Calculated properties

## monoclinic HfO2 (space group P21/c), Au on Hf's site, charge -2, spin 1/2, about C1 symmetry, nucleus: Hf with 7 O at 2.05 to 2.29 Å, 3.04 Å from the atom with the most spin
PBEsol on HSE06 geometries results
remark: hardly checked against measurements for such a metal; the isotropic part lacks core polarization
isotropic component of the ¹⁷⁷Hf hyperfine tensor: -5.00 MHz
axial hyperfine constant b of hafnium-177 with A∥ = a + 2b: -0.25 MHz

## ordered Hf<sub>0.5</sub>Zr<sub>0.5</sub>O<sub>2</sub> (space group Pc, monoclinic), Ti<sub>Hf</sub>, polar orthorhombic phase, Hf and Zr in alternate (001) planes, charge +2, spin 1, about C1 symmetry, nucleus: Hf with 7 O at 2.11 to 2.22 Å, 3.28 Å from the atom with the most spin
r²SCAN on HSE06 geometries results
remark: hardly checked against measurements for such a metal; a lower, rearranged state exists; the isotropic part lacks core polarization
isotropic component of the ¹⁷⁷Hf hyperfine tensor: -7.33 MHz
axial hyperfine constant b of hafnium-177 with A∥ = a + 2b: -0.28 MHz